Calculated properties

Q: What does r²SCAN give for the (10-11) surface plane of triclinic As38B38GeSi (P1) (remark: may be polar)?
A: The surface formation energy is 1.70 J/m².

Task: estimate the r2SCAN+rVV10 result for the (1 0 0) surface plane of orthorhombic AlS3Y (Pnma).
Answer: surface formation energy 0.87 J/m²

Task: estimate the r2SCAN+rVV10 result for the (11-20) surface plane of rhombohedral CsIO3 (R3m).
Answer: surface formation energy 0.38 J/m²

Task: estimate the r2SCAN+rVV10 result for the (1 3 0) surface plane of orthorhombic CsGaPPrS2 (Cmcm).
Answer: surface formation energy 0.48 J/m²

Task: estimate the r²SCAN result for the (1 1 1) surface plane of tetragonal Be3HgTe4 (I-42m) (remark: may be polar).
Answer: surface formation energy 0.50 J/m²

Task: estimate the r2SCAN+rVV10 result for the (100) surface of Ga2GeSbAs (Imm2).
Answer: surface formation energy 0.85 J/m²

Q: What does r2SCAN+rVV10 give for the (1 0 0) surface plane of tetragonal Cd2Cs4GeSiTe8 (P-42m)?
A: The surface formation energy is 0.29 J/m².

Task: estimate the r²SCAN result for the (2-1-11) surface plane of trigonal Bi2O7Ti2 (P3_2).
Answer: surface formation energy 0.87 J/m²

Task: estimate the r²SCAN result for the (10-14) surface plane of rhombohedral B2O6SnZn (R-3).
Answer: surface formation energy 0.97 J/m²

Task: estimate the r2SCAN+rVV10 result for the (1 0 0) surface plane of half-Heusler HfOsTe.
Answer: surface formation energy 2.11 J/m²

Task: estimate the r2SCAN+rVV10 result for the (01-13) surface of SmBi8 (P-3m1).
Answer: surface formation energy 0.30 J/m²

Q: What does r²SCAN give for the (02-21) surface plane of rhombohedral B6O12Te (R-3)?
A: The surface formation energy is 0.33 J/m².